DFT results

1. Nb6O in C2/m, F substitutional on O (FO), on 1 of 4 sublattice sites: r2SCAN unit-cell parameter a 4.896 Å, b lattice parameter 9.711 Å, lattice constant c 4.893 Å, average distance from the dopant site to its 6 nearest neighbors 2.265 Å, ΔV/V (per-atom volumes) 0.543 %